Si–Si bond oxidation in Si(SiH3)(OH)2-SiH3 (Si cluster model) by aqueous HO2⁻, no further explicit waters, etchant at 1 mol/L, an alternative to the lowest path found, multistep oxidation by LC-ωPBE-D3(BJ)/SMD//B3LYP-D4 (remark: this method missed its lab check; with so few waters the barrier may be far off) → Gibbs energy of activation at 25 °C taken as the largest increase from the reactants or any preceding minimum 60.5 kJ/mol
acid hydrolysis of the Si–Si bond in the silicon cluster model Si(SiH3)2F-SiH3 by H3O⁺ in aqueous solution, plus 3 explicit H2O, etchant conc. 1 M, proceeding directly with no adduct on a path other than the lowest found by DLPNO-CCSD(T)/CBS//B3LYP-D4 plus ωB97M-V/SMD solvation (remark: this method missed its lab check; probably too high, as the hydronium must stay beside the bond) → Gibbs energy of activation at 25 °C taken as the largest increase from the reactants or any preceding minimum 182.5 kJ/mol
the aqueous oxidation of the Si-H bond of SiH(SiH3)2-H (a cluster model of silicon) by H2O2, 6 further explicit waters, etchant at 1 mol/L, multistep oxidation by r2SCAN-D4/SMD//B3LYP-D4 (remark: this method missed its lab check) → Gibbs energy of activation at 25 °C taken as the largest increase from the reactants or any preceding minimum 99.8 kJ/mol, lg(k/s⁻¹) per bond from Eyring theory at 25 °C and c(etchant) = 1 mol/L -4.7
Si–N bond rupture upon H3PO4 attack on the silicon nitride model compound Si(OH)3-NHSiH3 in aqueous media, no extra explicit waters, [etchant] = 1 mol/L, by an associative mechanism by LC-ωPBE-D3(BJ)/SMD//B3LYP-D4 (remark: this method missed its lab check; ωB97M-V's Si-N barriers are far below those from measured etch rates) → Gibbs energy of activation at 25 °C taken as the largest increase from the reactants or any preceding minimum 28.6 kJ/mol, lg(k/s⁻¹) per bond from Eyring theory at 25 °C and c(etchant) = 1 mol/L 7.8
aqueous reaction in which H2SO5 oxidizes SiH3-H at its Si–H bond, +3 explicit H2O, [preassociated etchant] = 1 M, one-step oxidation by r2SCAN-D4/SMD//B3LYP-D4 (remark: this method missed its lab check; B3LYP-D4 and ωB97M-V disagree, so the saddle may be misplaced) → Gibbs energy of activation at 25 °C taken as the largest increase from the reactants or any preceding minimum 88.0 kJ/mol, log10(k_Eyring/s⁻¹) per bond at 25 °C with 1 mol/L pre-associated etchant -2.6
hydrolysis of a silicon nitride cage cluster (Si4(NH)6, SiH-NH at the reacting corner, H at the others) at that corner's Si–N bond in water with assistance from H3PO4, 1 M etchant, 3 more waters treated explicitly, associative channel, distinct from the lowest-lying path found by r2SCAN-D4/SMD//B3LYP-D4 (remark: this method missed its lab check; ωB97M-V's Si-N barriers are far below those from measured etch rates) → Gibbs energy of activation at 25 °C taken as the largest increase from the reactants or any preceding minimum 19.9 kJ/mol
HF attack on a Hf(OH)3-OHf(OH)3 cluster representing HfO2 with Hf–O bond rupture in aqueous medium, +3 explicit H₂O, c(etchant) = 1 mol/L, metal first coordinates the entering group, alternative to the most favorable path found by LC-ωPBE-D3(BJ)/SMD//B3LYP-D4 (remark: this method missed its lab check; the metal has fewer neighbors than in many solids, so may react far more easily than its film; the metal may hold too few waters; ωB97M-V's barriers on metals are below measured ones; forms with a further bridge, which can be much lower, were left out) → Gibbs energy of activation at 25 °C taken as the largest increase from the reactants or any preceding minimum 57.1 kJ/mol
acid hydrolysis of the Ge–O bond in the GeO2 cluster model Ge(OH)3-OGe(OH)3 by aqueous H3O⁺, 1 M etchant, 4 more waters treated explicitly, associative channel, distinct from the lowest-lying path found by r2SCAN-D4/SMD//B3LYP-D4 (remark: this method missed its lab check; probably too high, as the hydronium must stay beside the bond) → Gibbs energy of activation at 25 °C taken as the largest increase from the reactants or any preceding minimum 37.0 kJ/mol